First-principles data

| Crystal | Symmetry | System | Theory | Remark | Result |
|---|---|---|---|---|---|
| wurtzite GaN | P63mc | interstitial Rh, charge +2, spin 1/2, about Cs symmetry, nucleus: Ga with 4 N at 1.92 to 1.96 Å, 3.88 Å from the atom with the most spin | HSE | the isotropic part lacks core polarization | principal ⁶⁹Ga hyperfine value (smallest in size) 24.9 MHz; principal ⁶⁹Ga hyperfine value (middle in size) 25.4 MHz; principal ⁶⁹Ga hyperfine value (largest in size) 37.3 MHz |
| clean Al(111) | - | W atom (in Cl3W; bonded to 3 Cl, and to 6 Al of the surface) of the adsorbed product of the step WCl4* → WCl3* + Cl* (earlier: WCl5 dissociates at its bond to Cl), coverage 0.91 × 10¹⁴ cm⁻² | r²SCAN ΔSCF on r²SCAN+rVV10 geometries | its lab check passed, but had no case like this; its calibration, in a metal, may not carry over; the product may have lower forms; less sure for a transition metal in a compound | core-level W 4f7/2 binding energy (from the Fermi level, calibrated to one measured line) 30.73 eV |
| single interstitial Li atom in a-W36Si14N50 | - | relaxation started from the biggest holes in the network, averaged over sites | RPBE on r²SCAN geometries | not checked against measurements; a learned potential made the glass; an estimate, as the glass settled further at some sites | solution energy (against bulk Li) -1.45 eV |
| low-density a-InGaZnO4 model with ρ = 4.75 g·cm⁻³ | - | In atom (neighbours O at 2.09, 2.09, 2.25 and 2.34 Å; H at 1.74 Å; nearest metal Zn at 3.03 Å; 1.74 Å from the defect) at two interstitial H from a split H2 (charge 0; as one H on metal and a hydroxyl; the metals nearest to either H are In at 1.7 Å, Zn at 2.4 Å, Zn at 2.4 Å, In at 2.8 Å and Zn at 3.4 Å) | r²SCAN | not checked against measurements; a learned potential made the glass; the structure isn't a minimum in HSE06; with the core hole its sign may differ | initial-state In 1s binding-energy shift (relative to its element's mean in the defect-free film) 0.02 eV; initial-state In 1s binding-energy shift (relative to the same atom without the defect) -0.04 eV |
| WC (tungsten carbide) | P-6m2 | migration of the Br interstitial, host C pushed off its site and replaced by Br in the relaxed initial state | r²SCAN+rVV10 on rescaled r²SCAN geometries | not checked against measurements; the small cell strains the interstitial, raising its energy; the small cell strains the saddle, raising its energy; a lower path may have been missed | migration barrier for diffusion in three dimensions (without zero-point energy) 6.51 eV; migration barrier for diffusion in three dimensions (with zero-point energy from r2SCAN) 6.51 eV |
| atomic I adsorbed on Ni/Si-terminated NiSi(111) precovered with 1.9 dmap per nm² | - | 1.54 nm² cell, dmap: 1-dimethylamino-2-propoxide | rev-vdW-DF2 | the layer has a lower arrangement that the search missed | net Bader charge on the adsorbate -0.48 e; work function change on adsorption 0.75 eV; highest harmonic wavenumber of the adsorbate 115 cm-1 |
| one added water molecule (whole or as two hydroxyls) in amorphous Ga-Zn oxide (Ga:Zn = 1:1) | - | mean over sites beside voids, Fermi level at the conduction band minimum, against water vapour | HISS | a learned potential made the glass; not checked against measurements, and a related check on crystals missed; without dispersion | formation energy (charge 0, as two hydroxyls) -0.85 eV; formation energy (charge 0, as a whole molecule) -0.44 eV |
| wet-chemical oxidation of the Si-H bond in a Si(SiH3)3-H cluster representing silicon by aqueous HO2⁻ | - | oxidation by a one-step mechanism, 1 mol dm⁻³ etchant, 6 explicit water molecules added | ωB97M-V/C-PCM//B3LYP-D4 | this method missed its lab check | Gibbs energy of the reactant complex relative to the separated reactants (25 °C) 28.7 kJ/mol; Gibbs energy of the product complex relative to the separated reactants (25 °C) -404.7 kJ/mol |
| CuAu-I ordered InGaAs2 | P-4m2 | V migration by the interstitial mechanism, an ordered alloy, path: the lowest for long-range travel within one plane, charge +2 | HSE | an unconfirmed saddle; not checked against measurements | migration barrier 1.08 eV; migration volume (positive if pressure raises the barrier) 12.9 Å³; slope of the migration barrier with tensile biaxial strain in the (001) plane -39 meV/%; slope of the migration barrier with tensile strain under uniaxial stress along [100] of the tetragonal cell (minimum over orientations) -23 meV/%; slope of the migration barrier with tensile strain under uniaxial stress along [100] of the tetragonal cell (maximum over orientations) -16 meV/% |
| bare a-HfO2 surface | - | surface Hf atom (bonded to 5 O, and to O of the adsorbate; 2.0 Å below the adsorbate-free surface's top heavy atom) beside intact adsorbed EtOH, coverage 0.84 × 10¹⁴ cm⁻² | PBEsol ΔSCF on r²SCAN+rVV10 geometries | its lab check passed, but had no case like this; one small patch, and a learned potential made the glass; at best metastable, as a reacted form is lower; less sure for a transition metal in a compound | core-level Hf 4f7/2 binding-energy shift (relative to the substrate's own line) 0.10 eV |
| monoclinic zirconium dioxide | - | nearest-neighbor Nb_Zr–Y_Zr pair, charge +1, spin 1/2, about C1 symmetry, nucleus: O with 1 Nb at 1.89 Å, 1 Zr at 2.23 Å and 1 Y at 2.24 Å, 2.86 Å from the atom with the most spin | HSE | - | net p spin on the atom (in its PAW sphere) 0.021 electrons |
| zinc-blende gallium arsenide | - | nearest-neighbor Se_As–H_i pair, charge +1, spin 1/2, about C3v symmetry, nucleus: H with 1 Ga at 1.69 Å and 1 Se at 1.76 Å, part of the defect, 1.76 Å from the atom with the most spin | r²SCAN on HSE06 geometries | this charge is never the stable one | isotropic ¹H hyperfine coupling a 224 MHz; axial ¹H hyperfine coupling b (A∥ = a + 2b) 14.9 MHz; net spin on the atom (in its Voronoi cell) 0.217 electrons |
| aqueous-phase [Rh(C6H5N3)(H2O)5]3+ | - | octahedral, singlet, ligand bound by 1 ring N, protonated at ring N; ligand, in any protonation state: benzotriazole | B3LYP-D4/C-PCM with no outer waters | - | bond length from Rh to the ligand's ring N 1.998 Å; shortest bond length from Rh to water 2.041 Å; longest bond length from Rh to water 2.084 Å |
| B4 zinc oxide | - | O_i, overall spin moment 1 μB when the defect charge is +1, 0 μB when it is 0 | HISS | such values missed their lab check | relaxation energy (charge +1, from the geometry of charge 0) 1.21 eV; Huang Rhys factor (charge +1, from the geometry of charge 0) 34; effective phonon energy (charge +1, along the +1/0 configuration coordinate) 32 meV; relaxation energy (charge 0, from the geometry of charge +1) 1.47 eV; Huang Rhys factor (charge 0, from the geometry of charge +1) 37; effective phonon energy (charge 0, along the +1/0 configuration coordinate) 37 meV |
| bixbyite In2O3 | Ia-3 | N on O's site next to Zn on In's site, charge +2, spin 1, on the In site with 6 O at a mean 2.19 Å, about C1 symmetry, nucleus: In with 5 O at 2.09 to 2.19 Å, 3.4 Å from the atom with the most spin | PBEsol on HSE06 geometries | the isotropic part lacks core polarization | isotropic ¹¹⁵In hyperfine coupling a 11.9 MHz; axial ¹¹⁵In hyperfine coupling b (A∥ = a + 2b) 3.37 MHz |
| Si-Si back-bond oxidation of edge SiH(OH)-Si on an H-saturated Si10 cluster mimicking a (100) silicon face, by H2O2 and F⁻ in water | - | stepwise oxidation mechanism, with 3 additional explicit waters, etchant as a preformed complex at 1 M | ωB97M-V/SMD//B3LYP-D4 | this method missed its lab check | electronic energy of the reactant complex relative to the separated reactants -50.8 kJ/mol; electronic energy of the first transition state relative to the separated reactants (Si-O forms and 2 H transfers) 6.0 kJ/mol; electronic energy of the intermediate relative to the separated reactants (adduct) -11.5 kJ/mol; electronic energy of the second transition state relative to the separated reactants (Si-O forms, Si-Si breaks, O-O breaks and 2 H transfers) 14.7 kJ/mol; electronic energy of the product complex relative to the separated reactants -548.3 kJ/mol |